Computed values

According to HSE06, O-site N near the a-HfO₂/a-InGaZn₄O₇ interface (site with 1 Ga and 3 Zn neighbors in amorphous InGaZn₄O₇, 2.9 Å away from interface 2) (remark: one site in one model; a metastable level; the glass itself may hold the carrier; this method missed its lab check) has a vertical level above valence band of amorphous InGaZn4O7 (charge 0 to -1) of 3.19 eV, a relaxation energy after the vertical transition (charge 0 to -1) of 1.43 eV, a vertical level above valence band of amorphous InGaZn4O7 (charge -1 to 0) of 0.63 eV, a relaxation energy after the vertical transition (charge -1 to 0) of 1.13 eV and a mass-weighted displacement ΔQ between the charge states (0/-1) of 7.4 amu^½ Å.